DFT results

[TASK] Zn2SiO4 (I-42m): computed TASK lowest direct band gap minus fundamental band gap = 0.49 eV
[Boltzmann equation in PET-MAD, on a structure that the potential relaxed and DFT didn't] Ca2Pt3O8 (R-3m), temperature: 300: directionally averaged lattice contribution to the thermal conductivity at 300 K (MLFF + BTE) = 21.83 W/mK, κph at 300 K along the most thermally conductive direction, from the BTE using a machine learning potential (MLP) = 26.04 W/mK, Boltzmann-transport lattice thermal conductivity κl along the poorest-conducting direction at 300 K from a machine-learned force field = 13.40 W/mK, lattice thermal conductivity anisotropy ratio κ_max/κ_min at 300 K (BTE, machine-learned potential) = 1.94, mean lattice contribution to the thermal conductivity at 300 K with all elements monoisotopic (Boltzmann equation, machine-learnt potential) = 22.05 W/mK, average phonon broadening relative to mode frequency at 300 K from the BTE with a machine-learning force field = 0.78 %